DFT results

Compound; Functional; Remark; Result; observed
bismuth (0001)/rutile-structured tin dioxide (100) stack; r2SCAN+rVV10 with HSE06 band edges; -; electron barrier height -0.61 eV; -
Hf2Ga/cadmium telluride (110) interface; r2SCAN with HSE06 band edges; this method failed its lab check; "electron barrier height -0.22 eV; hole barrier height 1.46 eV"; -
anti-K2NiF4-type Ca4Bi2O (001) contacted by hexagonal thulium (10-11); r2SCAN+rVV10 with HSE06 band edges; "this method failed a lab check: a barrier's change between two metals on one substrate; 4f levels left out"; "electron barrier height -0.03 eV; hole barrier height 0.95 eV"; -
ilmenite-type calcium stannate (0001) contacted by hexagonal scandium diboride (0001); r2SCAN+rVV10 with HSE06 band edges; this method failed a lab check: a barrier's change between two metals on one substrate; "electron barrier height -0.57 eV; hole barrier height 5.37 eV"; -
Ti3Pd5 on Si(111); r2SCAN with HSE06 band edges; this method failed its lab check; "electron barrier height 0.53 eV; hole barrier height 0.59 eV"; -
titanium (0001)/rhombohedral perovskite-structured lanthanum aluminate (11−20) stack; r2SCAN+rVV10 with HSE06 band edges; the interface didn't stay intact; electron barrier height 0.78 eV; -
Cr3Ge on AlGaSb2(110); r2SCAN with HSE06 band edges; this method failed its lab check; "electron barrier height 0.43 eV; hole barrier height 0.42 eV"; -
Ta3Au on F-terminated diamond(001); r2SCAN with HSE06 band edges; this method failed its lab check; "electron barrier height 0.87 eV; hole barrier height 4.43 eV"; -
Fm-3m Pt(110) on C2/c ZrMo2O8(001); r2SCAN+rVV10 with HSE06 band edges; this method failed a lab check: a barrier's change between two metals on one substrate; "electron barrier height 0.67 eV; hole barrier height 3.66 eV"; -
monoclinic AlGa3N4 (010) [wurtzite (11-20)] contacted by tetragonal titanium aluminide (101); r2SCAN+rVV10 with HSE06 band edges; this method failed a lab check: a barrier's change between two metals on one substrate; "electron barrier height 1.40 eV; hole barrier height 2.33 eV"; -
amorphous Ba2Nb2O7/gallium nitride heterojunction; r2SCAN with hybrid band edges; "a learned potential made the glass; this method failed a lab check: barrier for electrons"; conduction band offset (Ba2Nb2O7 relative to GaN) 1.657 eV; -
Pm-3m ThRh3(100) on P42/mnm GeO2(100); r2SCAN+rVV10 with HSE06 band edges; this method failed a lab check: a barrier's change between two metals on one substrate; "electron barrier height 0.63 eV; hole barrier height 3.12 eV"; -
β-Li3Sb (110) contacted by hexagonal vanadium phosphide (10-10); r2SCAN+rVV10 with HSE06 band edges; this method failed a lab check: a barrier's change between two metals on one substrate; "electron barrier height 0.19 eV; hole barrier height 0.84 eV"; -
iron/germanium (111) interface; r2SCAN with HSE06 band edges; -; "electron barrier height 0.58 eV; hole barrier height 0.07 eV"; Fe on Ge: Schottky barrier for electrons = 0.42 eV (300 K, n-type)
amorphous AlGaO3 on GaN; r2SCAN with hybrid band edges; "a learned potential made the glass; this method failed a lab check: barrier for electrons"; conduction band offset (AlGaO3 relative to GaN) 1.221 eV; -
CoSi on Si(001), with segregated In; r2SCAN with HSE06 band edges; this method failed its lab check; "electron barrier height 0.63 eV; hole barrier height 0.49 eV"; -
Fe on Si(110); r2SCAN with HSE06 band edges; -; "electron barrier height 0.47 eV; hole barrier height 0.65 eV"; Fe on Si: Schottky barrier for electrons = 0.65 eV
NiAs on Ge(110); r2SCAN with HSE06 band edges; this method failed its lab check; "electron barrier height 0.58 eV; hole barrier height 0.07 eV"; -
nickel monoaluminide (110)/cuprite-structured cuprous oxide (111) stack; r2SCAN+rVV10 with HSE06 band edges; -; electron barrier height 0.88 eV; -
AuZn/aluminum nitride (000-1) interface; r2SCAN with HSE06 band edges; this method failed its lab check; "electron barrier height 3.25 eV; hole barrier height 2.36 eV"; -
I4/mcm CuAl2(211) on Pnma SrIn2O4(100); r2SCAN+rVV10 with HSE06 band edges; this method failed a lab check: a barrier's change between two metals on one substrate; "electron barrier height 0.09 eV; hole barrier height 3.40 eV"; -
erbium/4H-SiC (000-1) interface; r2SCAN with HSE06 band edges; "this method failed its lab check; 4f levels left out"; "electron barrier height 2.16 eV; hole barrier height 0.98 eV"; Er on SiC (6H): Schottky barrier for electrons = 1.2 eV (single crystal, (0001) face, 298 K, n-type, Si-face, XPS)
scandium dodecaboride/6H-SiC (0001) interface; r2SCAN with HSE06 band edges; this method failed its lab check; "electron barrier height 0.52 eV; hole barrier height 2.38 eV"; -
Pt3In on Ga2AsP(110); r2SCAN with HSE06 band edges; this method failed its lab check; "electron barrier height 1.11 eV; hole barrier height 0.70 eV"; -